DFT results

Sn2GeS5Se, sheet | PBE (remark: doubtful: the cell and its end members may not have kept one structure) | energy of mixing from Sn3S5Se and Ge3S5Se as such sheets: 11.53 meV/atom